Calculated properties

BeAg2SiSe4 [I-4] was studied in r2SCAN, where its root-mean-square displacement of Ag along one axis at 0 K equals 0.054 Å, its root-mean-square displacement of Be along one axis at 0 K equals 0.072 Å, its root-mean-square displacement of Si along one axis at 0 K equals 0.048 Å and its root-mean-square displacement of Se along one axis at 0 K equals 0.044 Å.